When Rb2H2Te (No. 15) (+1.6% equibiaxial strain in (100)) is calculated with r2SCAN+D3(BJ)-ATM, the mean atomic volume is 30.7 A^3/atom.
We ran PET-OMat-S (machine-learned potential) on Mg2HgO3 (No. 63) (remark: without LO-TO splitting) and found that its highest phonon wavenumber at q = 0 (without LO–TO splitting) is 519 cm-1.
When YAgSeS (No. 156) (+1% equibiaxial strain in (0001)) is calculated with GGA-PBEsol, the computed minimum vertical band gap is 1.509 eV.
We ran PBE0 on NaAlAsH (No. 186) and found that its computed Eg is 3.47 eV.
When KZnP (No. 194) is calculated with r2SCANh, the computed minimum vertical band gap is 1.856 eV.
We ran PET-OMat-S (machine-learned potential) on TiCoNiAl (No. 47) and found that its bulk modulus is 155 GPa.
When Cu3Al (I4/mmm) is calculated with GGA-PBEsol (remark: without LO-TO splitting), the highest phonon wavenumber at q = 0 (without LO–TO splitting) is 295 cm-1.
We ran GGA-PBEsol on KAlSbH (No. 160) (-1% equibiaxial strain in (0001)) and found that its strain energy per atom is 1.443 meV per atom and its mean biaxial stress (tension positive) is -0.874 GPa.
We ran r²SCAN on W2Nb3C5 (No. 187) (same cell size and shape as W2Mo3C5) and found that its electron-phonon resistivity at 300 K is 31.3 micro-ohm cm.
When Mg3Hf2Zr4In3 (No. 2) is calculated with LDA (remark: doubtful: it includes the strain energy of another functional's geometry), the formation energy from the elements is -0.17 eV per atom.
We ran revTPSS on BaRu2Sb2 (I4/mmm) and found that its formation energy from the elements is -0.43 eV per atom.
We ran HSE on Hf4CO (No. 10) and found that its lowest zone-center optical phonon frequency (negative if imaginary) is 84.37 cm-1.